[MACE-MPA-0 (machine-learned potential)] Ta4RhNi in I422: minimum optical phonon frequency ω_min at the Γ point (imaginary modes negative) = 61.79 cm⁻¹
[HSE] Mg2CdY3Cu3 in Amm2, No. 38, (001) in-plane biaxial strain of -1.5%: calculated E_gap = 0.00 eV
[HSE] Cu2HfP2 in P-3m1, No. 164: calculated E_gap = 0.00 eV
[GGA-PBEsol] HfCu2Zn in P4/mmm, No. 123 (remark: without LO-TO splitting): top zone-centre optical mode = 196 cm⁻¹